## Sr2VO(AsO4)2 (#9)
HSE results
remark: the magnetic order is undecided
net magnetization: 0.07 μ_B/atom

## Bi3InSe6 (#160)
rev-vdW-DF2 results
crystallographic density Dx: 7.17 g cm⁻³
energy relative to the most stable decomposition products: 1 meV/atom

## (111) Th2Cu2Sn surface (#65)
r2SCAN+rVV10 results
surface energy: 1.41 J/m²

## NaBaI3 (P21/c)
HSE results
computed band gap: 4.67 eV

## FeNi4Zn3 (P4/mmm)
r²SCAN results
formation energy from the elements: -0.19 eV per atom

## Nb3Fe3Be2B (#189)
r²SCAN results
crystallographic density Dx: 7.45 g cm⁻³
energy relative to the most stable decomposition products: 73 meV/atom
cohesive energy: 5.46 eV per atom
D(EF): 0.44 per eV per atom

## (012) MnFe4 surface (#69)
r²SCAN results
surface energy: 2.23 J/m²

## Ba2TaO4 (I4/mmm)
anisotropic Eliashberg theory in r2SCAN results
anisotropic Eliashberg Tc (r2SCAN): 0.3 K